Simulation summary

A Ga atom (bonded to 4 O; 2.56 Å from the defect) at an O vacancy holding two H (charge +2; as one H on metal and a hydroxyl; the missing O was bonded to 2 Ga and 1 Zn; nearest metals Ga at 1.9 Å, Ga at 1.9 Å, Ga at 3.5 Å, Zn at 3.8 Å and Ga at 3.8 Å) in amorphous Ga-Zn oxide (Ga:Zn = 1:1) was studied in LAK on r²SCAN geometries (remark: such values missed their lab check; a learned potential made the glass; includes a lasting rearrangement of the glass), where its ⁷¹Ga quadrupole coupling constant (C_Q) equals -27.6 MHz.

Within LAK on r²SCAN geometries, a Ga atom (bonded to 5 O; 3.96 Å from the defect) at an O vacancy (charge +2; the missing O was bonded to 3 Ga; nearest metals Ga at 1.6 Å, Ga at 2.3 Å, Ga at 3.0 Å, Ga at 3.2 Å and Ga at 3.3 Å) in amorphous In-Ga-Zn oxide (In:Ga:Zn = 1:4:1) (remark: such values missed their lab check; a learned potential made the glass; includes a lasting rearrangement of the glass) is found to have a ⁷¹Ga quadrupole coupling constant (C_Q) of -22.3 MHz.

A Ga atom (bonded to 5 O; to 4 O without the defect; 2.66 Å from the defect) at interstitial H (charge +1; as a hydroxyl; nearest metals Ga at 2.3 Å, In at 2.6 Å, In at 2.6 Å, Ga at 2.7 Å and Ga at 2.7 Å) in amorphous In-Ga oxide (In:Ga = 1:2) was studied in HSE06 on r²SCAN geometries (remark: such values missed their lab check; a learned potential made the glass), where its ⁷¹Ga quadrupole coupling constant (C_Q) equals 15.6 MHz.

A Ga atom (bonded to 4 O; 2.98 Å from the defect) at an O vacancy (charge +2; the missing O was bonded to 3 Ga; nearest metals Ga at 1.9 Å, Ga at 2.6 Å, Ga at 2.8 Å, Ga at 3.0 Å and Ga at 3.0 Å) in non-crystalline Ga-Zn oxide of metal composition Ga:Zn = 5:1 was studied in LAK on r²SCAN geometries (remark: such values missed their lab check; a learned potential made the glass; includes a lasting rearrangement of the glass), where its ⁷¹Ga quadrupole coupling constant (C_Q) equals 18.4 MHz.

A Ga atom (bonded to 4 O; 3.67 Å from the defect) at an O vacancy (charge 0; the missing O was bonded to 1 Ga and 3 Zn; nearest metals Ga at 1.6 Å, Zn at 1.7 Å, Zn at 1.8 Å, Zn at 2.7 Å and Zn at 3.0 Å) in amorphous oxide with a metal composition of In:Ga:Zn = 1:3:6 was studied in DFT (r2SCAN) (remark: such values missed their lab check; a learned potential made the glass; the sign means little, as η is near 1), where its ⁷¹Ga quadrupole coupling constant (C_Q) equals 19.2 MHz and its EFG tensor asymmetry equals 0.96.

Within DFT (r2SCAN), a Ga atom (bonded to 4 O; to 5 O without the defect; 2.51 Å from the defect) at an O vacancy holding one H (charge -1; as H on metal; the missing O was bonded to 2 In, 1 Ga and 1 Zn; nearest metals Zn at 1.9 Å, In at 2.3 Å, In at 2.3 Å, Ga at 2.5 Å and In at 3.4 Å) in amorphous In-Ga-Zn oxide (In:Ga:Zn = 1:2:1) (remark: such values missed their lab check; a learned potential made the glass; it may ionize in a larger cell; metals trap two of the electrons, and in HSE06 such forms are almost never as stable as charge +1) is found to have a ⁷¹Ga quadrupole coupling constant (C_Q) of 10.8 MHz and an EFG tensor asymmetry of 0.51.

Within DFT (r2SCAN), a Ga atom (bonded to 5 O; 2.69 Å from the defect) at interstitial H (charge +1; as a hydroxyl; nearest metals In at 2.6 Å, Ga at 2.7 Å, In at 2.7 Å, In at 2.8 Å and In at 2.8 Å) in amorphous oxide with a metal composition of In:Ga:Zn = 3:1:1 (remark: such values missed their lab check; a learned potential made the glass) is found to have a ⁷¹Ga quadrupole coupling constant (C_Q) of 9.9 MHz and an EFG tensor asymmetry of 0.84.

Within LAK on r²SCAN geometries, a Ga atom (neighbours O at 1.95, 1.95, 1.97, 1.97 and 2.08 Å; H at 1.74 Å; nearest metal In at 2.78 Å; 1.74 Å from the defect) at an O vacancy holding one H (charge -1; as H on metal; the missing O was bonded to 2 In and 1 Ga; nearest metals Ga at 1.8 Å, In at 2.0 Å, In at 2.4 Å, In at 3.4 Å and In at 3.5 Å) in non-crystalline In-Ga oxide of metal composition In:Ga = 2:1 (remark: such values missed their lab check; a learned potential made the glass; it may ionize in a larger cell; metals trap two of the electrons, and in HSE06 such forms are almost never as stable as charge +1; includes a lasting rearrangement of the glass) is found to have a ⁷¹Ga quadrupole coupling constant (C_Q) of 9.5 MHz and an EFG tensor asymmetry of 0.67.

A Ga atom (with a share of the trapped electrons; neighbours O at 1.87, 1.88 and 1.96 Å; nearest metal Zn at 2.49 Å; 1.74 Å from the defect) at an O vacancy (charge 0; the missing O was bonded to 2 In, 1 Ga and 1 Zn; nearest metals Zn at 1.7 Å, Ga at 1.7 Å, In at 2.4 Å, In at 2.4 Å and Ga at 3.3 Å) in amorphous oxide with a metal composition of In:Ga:Zn = 4:1:1 was studied in DFT (r2SCAN) (remark: such values missed their lab check; a learned potential made the glass), where its ⁷¹Ga quadrupole coupling constant (C_Q) equals 22.2 MHz and its EFG tensor asymmetry equals 0.53.

Within DFT (r2SCAN), a Ga atom (bonded to 4 O at 1.81 to 1.89 Å) in non-crystalline In-Ga oxide of metal composition In:Ga = 1:5 (defect-free, melt-quenched sample 8) (remark: such values missed their lab check; a learned potential made the glass) is found to have a ⁷¹Ga quadrupole coupling constant (C_Q) of 13.6 MHz and an EFG tensor asymmetry of 0.40.

Within DFT (r2SCAN), a Ga atom (bonded to 4 O at 1.80 to 1.95 Å) in non-crystalline Ga-Zn oxide of metal composition Ga:Zn = 2:1 (defect-free, melt-quenched sample 7) (remark: such values missed their lab check; a learned potential made the glass) is found to have a ⁷¹Ga quadrupole coupling constant (C_Q) of 20.7 MHz and an EFG tensor asymmetry of 0.57.

A Ga atom (bonded to 4 O; 3.12 Å from the defect) at interstitial H (charge -1; as a hydroxyl; nearest metals Zn at 2.4 Å, Zn at 2.4 Å, Zn at 2.5 Å, Ga at 2.6 Å and Zn at 2.8 Å) in non-crystalline Ga-Zn oxide of metal composition Ga:Zn = 1:5 was studied in LAK on r²SCAN geometries (remark: such values missed their lab check; a learned potential made the glass; metals trap two of the electrons, and in HSE06 such forms are almost never as stable as charge +1), where its ⁷¹Ga quadrupole coupling constant (C_Q) equals -12.0 MHz.

Within LAK on r²SCAN geometries, a Ga atom (bonded to 4 O; 3.28 Å from the defect) at interstitial H (charge -1; as a hydroxyl; nearest metals Zn at 2.3 Å, Zn at 2.5 Å, Zn at 2.5 Å, Zn at 2.6 Å and Ga at 2.9 Å) in amorphous oxide with a metal composition of In:Ga:Zn = 1:1:4 (remark: such values missed their lab check; a learned potential made the glass; it may ionize in a larger cell; metals trap two of the electrons, and in HSE06 such forms are almost never as stable as charge +1; includes a lasting rearrangement of the glass) is found to have a ⁷¹Ga quadrupole coupling constant (C_Q) of 21.9 MHz.

Within HSE06 on r²SCAN geometries, a Ga atom (bonded to 5 O; 3.75 Å from the defect) at an O vacancy (charge 0; the missing O was bonded to 4 Zn; nearest metals Zn at 1.4 Å, Zn at 1.4 Å, Zn at 1.7 Å, Zn at 3.1 Å and Zn at 3.4 Å) in non-crystalline Ga-Zn oxide of metal composition Ga:Zn = 1:2 (remark: such values missed their lab check; a learned potential made the glass) is found to have a ⁷¹Ga quadrupole coupling constant (C_Q) of 22.2 MHz.

Within LAK on r²SCAN geometries, a Ga atom (bonded to 4 O; 3.84 Å from the defect) at an O vacancy (charge +2; the missing O was bonded to 4 Zn; nearest metals Zn at 2.2 Å, Zn at 2.5 Å, Zn at 2.6 Å, Ga at 3.3 Å and Ga at 3.6 Å) in amorphous oxide with a metal composition of In:Ga:Zn = 1:1:2 (remark: such values missed their lab check; a learned potential made the glass) is found to have a ⁷¹Ga quadrupole coupling constant (C_Q) of -12.5 MHz.

A Ga atom (bonded to 6 O; 3.90 Å from the defect) at an O vacancy (charge +2; the missing O was bonded to 3 Ga; nearest metals Ga at 2.1 Å, Ga at 2.2 Å, Ga at 3.0 Å, Ga at 3.1 Å and Ga at 3.3 Å) in amorphous Ga2O3 was studied in LAK on r²SCAN geometries (remark: such values missed their lab check; a learned potential made the glass), where its ⁷¹Ga quadrupole coupling constant (C_Q) equals 9.1 MHz.

A Ga atom (bonded to 4 O; 2.77 Å from the defect) at an O vacancy with one H 2.1 Å away (charge -1; as H on metal; the missing O was bonded to 3 Ga; the metals nearest to the vacant site are Ga at 1.7 Å, In at 1.7 Å, Ga at 2.7 Å, Ga at 3.3 Å and Ga at 3.4 Å) in non-crystalline In-Ga oxide of metal composition In:Ga = 1:1 was studied in LAK on r²SCAN geometries (remark: such values missed their lab check; a learned potential made the glass; metals trap two of the electrons, and in HSE06 such forms are almost never as stable as charge +1; includes a lasting rearrangement of the glass), where its ⁷¹Ga quadrupole coupling constant (C_Q) equals 13.0 MHz.

A Ga atom (with a share of the trapped electrons; neighbours O at 1.87, 1.88 and 1.92 Å; nearest metal Ga at 2.39 Å; 1.69 Å from the defect) at an O vacancy (charge 0; the missing O was bonded to 2 Ga and 1 Zn; nearest metals Ga at 1.7 Å, Ga at 1.7 Å, Zn at 2.8 Å, Ga at 3.2 Å and Ga at 3.3 Å) in amorphous In-Ga-Zn oxide (In:Ga:Zn = 1:3:2) was studied in HSE06 on r²SCAN geometries (remark: such values missed their lab check; a learned potential made the glass), where its ⁷¹Ga quadrupole coupling constant (C_Q) equals -23.2 MHz and its EFG tensor asymmetry equals 0.06.

Within DFT (r2SCAN), a Ga atom (bonded to 4 O at 1.82 to 1.86 Å) in amorphous oxide with a metal composition of In:Ga:Zn = 3:2:1 (defect-free, melt-quenched sample 7) (remark: such values missed their lab check; a learned potential made the glass; the sign means little, as η is near 1) is found to have a ⁷¹Ga quadrupole coupling constant (C_Q) of 8.0 MHz and an EFG tensor asymmetry of 0.93.

A Ga atom (bonded to 4 O; 2.97 Å from the defect) at interstitial H (charge -1; as H on metal; nearest metals In at 1.9 Å, In at 1.9 Å, In at 2.8 Å, Ga at 3.0 Å and Ga at 3.1 Å) in amorphous In-Ga-Zn oxide (In:Ga:Zn = 2:3:1) was studied in HSE06 on r²SCAN geometries (remark: such values missed their lab check; a learned potential made the glass; usually not the lowest form at this charge; includes a lasting rearrangement of the glass), where its ⁷¹Ga quadrupole coupling constant (C_Q) equals -14.7 MHz.

A Ga atom (bonded to 4 O; 3.96 Å from the defect) at an O vacancy with one H 3.4 Å away (charge -1; as H on metal; the missing O was bonded to 3 In and 1 Ga; the metals nearest to the vacant site are Ga at 1.5 Å, Zn at 1.9 Å, Ga at 2.2 Å, Zn at 3.2 Å and Ga at 3.3 Å) in amorphous InGaZnO4 was studied in DFT (r2SCAN) (remark: such values missed their lab check; a learned potential made the glass; metals trap two of the electrons, and in HSE06 such forms are almost never as stable as charge +1), where its ⁷¹Ga quadrupole coupling constant (C_Q) equals -14.2 MHz and its EFG tensor asymmetry equals 0.57.

Within LAK on r²SCAN geometries, a Ga atom (bonded to 4 O; 3.24 Å from the defect) at interstitial H (charge -1; as a hydroxyl; nearest metals In at 2.6 Å, In at 2.6 Å, In at 3.0 Å, In at 3.0 Å and Ga at 3.2 Å) in non-crystalline In-Ga oxide of metal composition In:Ga = 3:1 (remark: such values missed their lab check; a learned potential made the glass; it may ionize in a larger cell; metals trap two of the electrons, and in HSE06 such forms are almost never as stable as charge +1; includes a lasting rearrangement of the glass) is found to have a ⁷¹Ga quadrupole coupling constant (C_Q) of 25.3 MHz.